Calculated properties

According to MACE-MPA-0 (machine-learned potential), a neutral vacancy on the Mg sublattice (site 2 of 2) in trigonal MgZn2O3 (P3m1) (36-site supercell, all Δμ = 0 relative to the elemental phases) has an E_f of 6.90 eV.
According to PET-OMat-S (machine-learned potential), a neutral vacancy on the Al sublattice in orthorhombic ordered Ga0.75Al0.25P0.25As0.75 (Amm2) (32-site supercell, all Δμ = 0 relative to the elemental phases) has an E_f of 3.38 eV.
According to DFT-PBEsol, a neutral vacancy on the Sn sublattice in cubic ordered Sn0.125Si0.375Ge0.5 (P-43m) (32-site supercell, all Δμ = 0 relative to the elemental phases) has an E_f of 2.52 eV.
At the DFT (LDA) level, a neutral Ga-on-Al antisite (site 2 of 5) in GaAl5N6 (Cm) (36-atom cell, from the pure elements) shows an E_f of 1.88 eV.
At the DFT-PBE level, a neutral vacancy on the N sublattice in triclinic In4NPAs2 (P1) (32-site supercell, all Δμ = 0 relative to the elemental phases) shows an E_f of 0.13 eV.
According to PET-MAD-S 1.6 (machine-learned potential), a neutral vacancy on the Cu sublattice (site 2 of 2) in orthorhombic LiCu3 (Fmmm) (Cu-rich chemical potentials, 32 atoms per supercell, biaxial ε∥ = -0.5% in (110)) has an E_f of 1.08 eV.
At the DFT-PBEsol level, a neutral Te-on-Se antisite in a sheet of GeSb2SeTe3 (28-atom cell, from the pure elements) shows an E_f of 0.23 eV.
At the PET-OMat-S+D3(BJ) (machine-learned potential) level, a neutral H interstitial in ZnS (P42/mnm) (32-atom cell, S-rich) shows an E_f of 1.50 eV.